| Crystal | Symmetry | Theory | States at Fermi level with spin-orbit coupling [per eV per atom] |
|---|---|---|---|
| Pu2HfH6 | Immm | r²SCAN | 0.33 |
| orthorhombic Ba14SrPt intermetallic | Amm2, orthorhombic | r²SCAN | 1.03 |
| tetragonal Mo2FePt intermetallic | P4/mmm, tetragonal | r²SCAN | 0.70 |
| triclinic silver mercury gold fluoride Ag2HgAuF8 | P-1, triclinic | r²SCAN | 0.40 |